According to r2SCAN, a substitutional arsenic impurity at the amorphous-Ti0.50Si0.50-on-Si contact (sample 26, atomic plane 2, Si site 2, first shell of 1 Ti and 4 Si) has an extra volume due to the impurity atom of 4.13 Å³, a residual energy E_res after removing the dopant of 0.0014 eV and an abs(ΔV) remaining after removal of the dopant of 0.10 Å³.
According to r2SCAN, a substitutional indium impurity at the amorphous-Ti0.50Si0.50-on-Si contact (sample 10, atomic plane 1, Si site 1, first shell of 1 Ti and 4 Si) has an extra volume due to the impurity atom of 8.88 Å³, a residual energy E_res after removing the dopant of 0.00054 eV and an abs(ΔV) remaining after removal of the dopant of 0.040 Å³.
According to r2SCAN, substitutional B on Ge site 6 (1 Ti, 1 Ge and 2 Si neighbors) in plane 1 of the amorphous Ti0.50(Si,Ge)0.50/Si0.5Ge0.5 contact (wide sample 6) has an extra volume due to the impurity atom of -17.2 Å³, a residual energy E_res after removing the dopant of 0.0026 eV and an abs(ΔV) remaining after removal of the dopant of 2.0 Å³.
According to r2SCAN, Sn for Si in plane 1 (site 1, with 3 Ti and 3 Si as neighbours) at a contact of amorphous Ti0.50Si0.50 on Si, sample 7 has an extra volume due to the impurity atom of 8.13 Å³, a residual energy E_res after removing the dopant of 0.025 eV and an abs(ΔV) remaining after removal of the dopant of 3.1 Å³.
According to r2SCAN, the P_Si point defect in layer 2 of Si0.5Ge0.5/a-Ti0.62(Si,Ge)0.38 interface sample 2 (site 3, coordination environment: 1 Ti, 2 Ge, 2 Si) has an extra volume due to the impurity atom of 6.84 Å³, a residual energy E_res after removing the dopant of 0.00048 eV and an abs(ΔV) remaining after removal of the dopant of 0.33 Å³.
At the r2SCAN level, Se substituting for Si in the film (site 1, 4 Ti and 3 Si neighbors) of the amorphous Ti0.50Si0.50/Si contact (wide sample 1) shows an extra volume due to the impurity atom of 8.16 Å³, a residual energy E_res after removing the dopant of -4e-05 eV and an abs(ΔV) remaining after removal of the dopant of 0.072 Å³.
At the r2SCAN level, Ga substituting for Si in atomic plane 3 of the interface between amorphous Ti0.50(Si,Ge)0.50 and Si0.5Ge0.5 (site 1, coordinated by 2 Ge and 2 Si, sample 3) shows an extra volume due to the impurity atom of -4.83 Å³, a residual energy E_res after removing the dopant of 0.0012 eV and an abs(ΔV) remaining after removal of the dopant of 0.19 Å³.
According to r2SCAN, a substitutional sulfur impurity at the amorphous-Ti0.50Si0.50-on-Si contact (sample 26, atomic plane 2, Si site 2, first shell of 1 Ti and 4 Si) has an extra volume due to the impurity atom of 4.43 Å³, a residual energy E_res after removing the dopant of 0.00088 eV and an abs(ΔV) remaining after removal of the dopant of 0.24 Å³.
According to r2SCAN, a substitutional boron impurity at the amorphous-Ti0.50Si0.50-on-Si contact (sample 10, atomic plane 1, Si site 1, first shell of 1 Ti and 4 Si) has an extra volume due to the impurity atom of -9.45 Å³, a residual energy E_res after removing the dopant of 0.00061 eV and an abs(ΔV) remaining after removal of the dopant of 0.15 Å³.
According to r2SCAN, substitutional Al on Si site 5 (6 Ti and 2 Si neighbors) in the film of the amorphous Ti0.62Si0.38/Si contact (sample 1) has an extra volume due to the impurity atom of 7.44 Å³, a residual energy E_res after removing the dopant of 0.00022 eV and an abs(ΔV) remaining after removal of the dopant of 0.079 Å³.